Zn4TeSeO2 (space group P-42m) / MACE-MPA-0 (machine-learned potential) (remark: doubtful: the cell and its end members may not have kept one structure) / energy relative to the composition-weighted average of Zn4TeSe3 and Zn4TeO3 in their P-43m forms 71.64 meV per atom